Computed values

binary-encounter-Bethe (BEB) theory on G0W0 levels//ωB97X-D3(BJ) gives gaseous Ti(OH)3 (name: trihydroxotitanium) (remark: not checked against measurements) a total electron-impact ionization cross section at 50 eV of 9.17 Å², a total electron-impact ionization cross section at 70 eV of 10.1 Å², a total electron-impact ionization cross section at 100 eV of 10.3 Å², a total electron-impact ionization cross section at 200 eV of 8.73 Å², a total electron-impact ionization cross section at 500 eV of 5.44 Å² and a total electron-impact ionization cross section at 1000 eV of 3.38 Å².
optB86b-vdW predicts that 6L WS$_2$ with AbA-BcB-CaC-AbA-CaC-AbA stacking (sites lettered from the bottom, anions in capitals) (remark: not checked against measurements) has a valence band maximum relative to the vacuum above of -5.353 eV and a conduction band minimum relative to the vacuum above of -4.295 eV.
r2SCAN meta-GGA gives an O atom (bonded to 2 In and 2 Zn; 3.79 Å from the defect) at an O vacancy (charge 0; the missing O was bonded to 2 In and 2 Zn; nearest metals Zn at 1.4 Å, In at 1.8 Å, Zn at 1.9 Å, In at 2.5 Å and In at 3.5 Å) in amorphous InGaZnO_x (In/Ga/Zn molar ratio 2/1/3) (remark: not checked against measurements; a learned potential made the glass; with the core hole its sign may differ) an initial-state O 1s binding-energy shift (relative to its element's mean in the defect-free film) of 0.63 eV and an initial-state O 1s binding-energy shift (relative to the same atom without the defect) of -0.13 eV.
r2SCAN meta-GGA predicts that Ti-site Mg at the (113) twin boundary in the C54 phase of TiSi$_2$ (one solute atom per 0.72 nm², with a the shortest axis and c the longest) (remark: not checked against measurements; the fracture surfaces are metastable) has a Rice-Wang change in the work of separation per solute atom (negative if embrittling) (solute left where the cleavage finds it) of -0.81 eV, a change in the work of separation per area (solute left where the cleavage finds it) of -0.18 J/m² and a free-surface segregation energy from a substitutional site in bulk TiSi2 (negative if bound) (solute left where the cleavage finds it) of -2.18 eV.